First-principles data

Task: estimate the r2SCAN+D4 result for trigonal BiLaO₂Te in P3m1, trigonal.
Answer: magnetic moment 0.00 μ_B/atom

Q: What does PBE0 give for rhombohedral SrHfO₃ (strontium hafnium oxide) in R3̄c, rhombohedral?
A: The magnetic moment is 0.00 μ_B/atom.